Simulation summary

| Formula | Symmetry | Theory | Result |
|---|---|---|---|
| CrVO3 | P1, no. 1 | r2SCAN+U | formation energy -2.44 eV/atom |
| C3S8 | P-1, no. 2 | r2SCAN+rVV10 | electron mass 5° off the a-axis 1.1 m_e; m_e* at 14° from [01−1] 2.3 m_e; m_e* at 7° from [111] 8.6 m_e |
| GaAl4 | R-3m, no. 166 | r2SCAN meta-GGA | real part of the dielectric function at 633 nm -58; absorptive part ε_2 of the complex permittivity for 633 nm light 29 |
| HfTiNb | C2/m, no. 12 | r2SCAN meta-GGA | ε″ (interband, 3 eV) 18; ε″ (interband, 5 eV) 8.9 |
| Gd2NBr2 | P-3m1, no. 164 | r2SCAN+rVV10 | spontaneous magnetization 1.48 T; spin polarization at the Fermi level -23 % |
| Sc6SbS4 | Cmcm, no. 63 | r2SCAN meta-GGA | ε″ (interband, 0.5 eV) 79; ε″ (interband, 0.75 eV) 49; ε″ (interband, 1 eV) 32; ε″ (interband, 1.25 eV) 27; ε″ (interband, 1.5 eV) 20; ε″ (interband, 2 eV) 7.6 |
| K2ZnSiTe4 | I-42m | r2SCAN+rVV10 | ⟨V_Bader⟩(K) 21.0 Å³; ⟨V_Bader⟩(Zn) 16.7 Å³; ⟨V_Bader⟩(Si) 16.1 Å³; ⟨V_Bader⟩(Te) 43.5 Å³ |
| ScZrPd4Ga2 | P-6m2 | r2SCAN meta-GGA | single-crystal elastic constant C11 214 GPa; single-crystal elastic constant C12 130 GPa; single-crystal elastic constant C13 102 GPa; single-crystal elastic constant C33 215 GPa; single-crystal elastic constant C44 35.5 GPa |
| La2Cu3Zn5 | Ibam, no. 72 | r2SCAN meta-GGA | ε″ (interband, 3 eV) 9.0; ε″ (interband, 5 eV) 6.1 |
| NaV3Cl8 | R-3m, no. 166 | r2SCAN+U+rVV10 | EFG V_zz (Na) 0.27 ×10²¹ V/m²; EFG asymmetry parameter η at the Na site 0.00; abs(C_Q) for Na 0.686 MHz; Na NQR frequency ν_NQR (highest line) 0.343 MHz; EFG V_zz (V) -1.54 ×10²¹ V/m²; EFG asymmetry parameter η at the V site 0.47 |
| LiSr3RuO6 | R-3c, no. 167 | r2SCAN meta-GGA | electron effective mass m* 6.30 m_e |
| Na5SnP3 | P21/c, no. 14 | r2SCAN meta-GGA | calculated direct band gap deformation potential ∂E_g,dir/∂ln V -3.03 eV; K 32.1 GPa |